{"formula": "CsSrSbO3", "sg": "P213", "xc": "DFT-r2SCAN", "calculated Eg (direct) [eV]": 3.99}
{"formula": "Mg₂Zn₃(Br₃)₂(OH)₈", "sg": "P1̄, triclinic", "xc": "DFT-HSE06", "calculated Eg (direct) [eV]": 2.39, "calculated Eg^SOC [eV]": 2.33}